crystal	symmetry	case	theory	result
zinc-blende gallium(III) arsenide	F-43m	O_{i} defect, charge state -2	hybrid DFT (HSE06)	O self-force constant (same in all directions) 9.6 eV/Å²
zinc-blende aluminum arsenide	F-43m	O_{As} defect, q = -1, O displaced from the lattice site after relaxation	DFT (PBEsol)	minimum principal value of the onsite force-constant tensor Φ_ii of the oxygen atom 3.6 eV/Å²; intermediate principal value of the onsite force-constant tensor Φ_ii of the oxygen atom 8.4 eV/Å²; on-site force constant of O along the stiffest direction 16.4 eV/Å²
carbon	Fd-3m	O_{C} defect, charge state +2	DFT (r2SCAN)	O self-force constant (same in all directions) 16.9 eV/Å²
magnesia	Fm-3m	-	DFT (PBEsol)	O self-force constant (same in all directions) 11.9 eV/Å²